Crystal, Symmetry, Theory, Remark, Energy relative to the composition-weighted average of RbKCd2P2 and RbKCd2As2 in their P-3m1 forms [meV per atom]
monoclinic Rb3K3Cd6As4P2, "C2/m, #12", LAK, doubtful: it includes the strain energy of another functional's geometry, 0.343